Ba$_2$ZnAl$_2$ in Immm, no. 71, (0 1 0) face, 6.8 Å film by vdW-DF → workfunction 1.99 eV
TaIr$_5$ in Cmmm, no. 65, (1 0 0) face, 7.7 Å film by r²SCAN+SOC → workfunction 5.13 eV
ScNb$_2$Si$_2$ in P4/mbm, no. 127, (1 0 0) face, 10.3 Å film by r²SCAN+D3(BJ)-ATM → workfunction 3.85 eV
WRu$_2$Si, (110) slab, about 8 Å thick (on the ordered crystal's own axes) by optPBE-vdW → workfunction 4.84 eV
MgNi$_3$ in P6$_3$/mmc, no. 194, (0001) face, 6.2 Å film by LDA → workfunction 4.62 eV
TiMo in Pmmn, no. 59, (0 1 0) face, 14.1 Å film by WC → workfunction 2.94 eV
Ca2RhN2 in I4/mmm, (001) surface, 12.2 Å film by PBEsol → workfunction 2.67 eV
TiTaNb2N4 in P4mm, (110) surface, 10.8 Å film by r²SCAN (remark: doubtful) → workfunction 2.87 eV
SrCa3Ge2 in Pmc21, (110) surface, 4.3 Å film by r²SCAN (remark: doubtful: the k-mesh, or the interpolation on it, may be too coarse) → workfunction 2.23 eV
Nb$_2$Se$_3$, free-standing 2D crystal by OFR2 (remark: doubtful) → workfunction 5.17 eV
Ti4InBiN2 in P-6m2, (11-20) surface, 8.0 Å film by PBEsol → workfunction 3.73 eV
CoAg$_3$Cu$_2$ in C2/m, no. 12, (1 0 0) face, 16.4 Å film by HSE12 (remark: doubtful) → workfunction 4.16 eV